Calculations on a neutral vacant N site (Va_N) (4-fold site) in Zr3N4 (R-3m) (28-atom cell, N-rich) with r²SCAN yield a formation energy of 2.63 eV.
With GGA-PBEsol, we obtain for the neutral C interstitial (C_i) in CuAg3Ba4 (Pmm2) (32-atom cell, from the pure elements) a formation energy of 1.80 eV.
With SevenNet-0 (machine-learned potential), we obtain for a neutral As interstitial in In6P3As2Sb (Pm) (24-atom cell, from the pure elements) a formation energy of 1.51 eV.
Calculations on a neutral Ca interstitial in LiCaSb (Pnma) (24-atom cell, from the pure elements) with BEEF-vdW (remark: doubtful: it includes the strain energy of another functional's geometry) yield a formation energy of 3.18 eV.
Calculations on neutral interstitial Ti (Ti_i) in Mo3Ti5N4 (Pmm2) (24-atom cell, from the pure elements) with GGA-PBEsol yield a formation energy of 4.19 eV.
Calculations on a neutral vacant Co site (Va_Co) in Ni2Pt5CoFe2 (P2/m) (40-atom cell, from the pure elements) with MACE-MPA-0 (machine-learned potential) yield a formation energy of 0.93 eV.
Calculations on a neutral Ti-on-Rh antisite in Ti2Fe2IrRhAl2 (P-4m2) (32-atom cell, from the pure elements) with MS1 (remark: doubtful: it includes the strain energy of another functional's geometry) yield a formation energy of 3.81 eV.
Calculations on a neutral vacant F site (Va_F) in Ba2F2BrI (P4mm) (24-atom cell, from the pure elements) with MS1 (remark: doubtful: it includes the strain energy of another functional's geometry) yield a formation energy of 6.19 eV.
Calculations on neutral antisite Mo on the Fe sublattice (Mo_Fe) in Fe4MoMg (F-43m) (24-atom cell, from the pure elements) with r²SCAN (remark: doubtful) yield a formation energy of 0.42 eV.
With HSE, we obtain for a neutral vacant P site (Va_P) in Ba3As2P (P-62m) (36-atom cell, from the pure elements) (remark: doubtful: it includes the strain energy of another functional's geometry) a formation energy of 2.37 eV.
With MACE-MPA-0 (machine-learned potential), we obtain for neutral interstitial O (O_i) in RuCaO4 (I4_1) (24-atom cell, from the pure elements) a formation energy of 0.04 eV.
With AM05, we obtain for a neutral vacant Nb site (Va_Nb) in RhNbP (Pnma) (24-atom cell, from the pure elements) (remark: doubtful: it includes the strain energy of another functional's geometry) a formation energy of 2.04 eV.
Calculations on neutral antisite S on the W sublattice (S_W) in MoWNbS6 (P3m1) (36-atom cell, from the pure elements) with r2SCAN+SOC (remark: doubtful: it includes the strain energy of another functional's geometry) yield a formation energy of 6.50 eV.
Calculations on a neutral Co vacancy (site 2 of 2) in Co3C2Se2O10 (C2/m) (34-atom cell, from the pure elements) with GGA-PBEsol (remark: doubtful) yield a formation energy of 0.71 eV.
With r²SCAN, we obtain for a neutral vacant Sr site (Va_Sr) (site 2 of 2) in AuSr8P5 (I-4) (28-atom cell, from the pure elements) a formation energy of 3.73 eV.
Calculations on neutral antisite Ir on the Pd sublattice (Ir_Pd) (site 1 of 2) in Pd3Ir (I4/mmm) (32-atom cell, Ir-rich) with GGA-PBEsol yield a formation energy of 0.23 eV.
Calculations on a neutral Nb vacancy in KSrNb2O6F (Immm) (44-atom cell, from the pure elements) with HSE (remark: doubtful: it includes the strain energy of another functional's geometry) yield a formation energy of 13.45 eV.
With r²SCAN, we obtain for a neutral He interstitial in CrPd9Au2 (P4/mmm) (24-atom cell, from the pure elements) (remark: not the ground state; doubtful: it includes the strain energy of another functional's geometry) a formation energy of 3.69 eV.
With r²SCAN, we obtain for a neutral vacant vanadium site (Va_V) in Rh6VTa (P4/mmm) (32-atom cell, from the pure elements) a formation energy of 3.36 eV.
With PET-OMAD-S (machine-learned potential), we obtain for a neutral Hg-on-Cd antisite in Mg2Cd2HgTe5 (C2) (30-atom cell, from the pure elements) a formation energy of 0.52 eV.
With HSE, we obtain for neutral interstitial O (O_i) in NiMnCa3O6 (R-3c) (44-atom cell, from the pure elements) (remark: not the ground state; doubtful: it includes the strain energy of another functional's geometry) a formation energy of 1.58 eV.
With GGA-PBEsol, we obtain for a neutral La-on-Cu antisite in MgLaCu2Ga2 (C2/m) (24-atom cell, from the pure elements) (remark: doubtful: it relaxed to a cell whose proportions differ from the given one's by over 8%) a formation energy of 1.31 eV.
With GGA-PBEsol, we obtain for a neutral Rb vacancy in RbMnAs (P4/nmm) (24-atom cell, from the pure elements) a formation energy of 1.12 eV.
With DFT-LDA, we obtain for neutral interstitial Sn (Sn_i) in SnSi2 (P2/m) (24-atom cell, Si-rich) (remark: doubtful: it includes the strain energy of another functional's geometry) a formation energy of 1.54 eV.
Calculations on neutral antisite Ag on the Al sublattice (Ag_Al) in AlAg2Ca5 (Fmmm) (32-atom cell, from the pure elements) with PET-MAD-S 1.6 (machine-learned potential) yield a formation energy of 0.05 eV.
Calculations on a neutral vacant F site (Va_F) (site 1 of 3) in KTeOF3 (P2_1) (24-atom cell, from the pure elements) with GGA-PBEsol yield a formation energy of 4.25 eV.
With BLYP, we obtain for a neutral vacant C site (Va_C) (next to 4 Nb and 2 Ti) in Nb3Ti3C2N4 (Pm) (24-atom cell, from the pure elements) (remark: doubtful: it includes the strain energy of another functional's geometry) a formation energy of 0.28 eV.
Calculations on a neutral vacant Zn site (Va_Zn) in ZnNiLa2O6 (C2/m) (40-atom cell, from the pure elements) with MS1 (remark: doubtful: it includes the strain energy of another functional's geometry) yield a formation energy of 4.79 eV.
Calculations on a neutral vacant Pd site (Va_Pd) in Pd2LaCaAs2 (P-3m1) (24-atom cell, from the pure elements) with r²SCAN yield a formation energy of 1.07 eV.
Calculations on neutral antisite W on the Cu sublattice (W_Cu) in CuPt4CoW2 (P4/mmm) (32-atom cell, from the pure elements) with PET-OMat-S (machine-learned potential) yield a formation energy of -1.60 eV.
With GGA-PBEsol, we obtain for neutral interstitial P (P_i) in Ca3BPO3 (P6_3/mmc) (48-atom cell, from the pure elements) a formation energy of 1.43 eV.
Calculations on neutral antisite S on the Te sublattice (S_Te) (next to 4 Cd) in Cd5PbS3Te3 (Cm) (36-atom cell, from the pure elements) with r²SCAN yield a formation energy of -0.25 eV.